Calculated properties

Crystal, Space group, Case, Method, Remark, Drop in κ_lat at T = 300 K [%], 1/κ_defective − 1/κ_pristine at 300 K [m K/kW]
3C-carborundum, -, "Mg(C) center, charge state +4, off-site Mg (interstitial–vacancy-like), free-carrier scattering neglected, defect concentration 1×10²⁰ cm⁻³", PBEsol (partly with r2SCAN force constants) + T-matrix and Boltzmann transport, "the same calculation in r2SCAN missed its lab check on dopants that give free carriers; the defect's scattering is probably a little low; may not be converged in the phonon mesh; from a small supercell, whose images affect the defect strongly", 66, 4.0
α-aluminium oxide, R-3c, "N(i) center, q = -3, defect density 1×10²⁰ cm⁻³, without phonon-carrier scattering, orientational average", HSE06 (partly with r2SCAN force constants) + T-matrix and Boltzmann transport, the same calculation in r2SCAN missed its lab check on dopants that give free carriers; the defect's scattering is probably a little low, 28, 10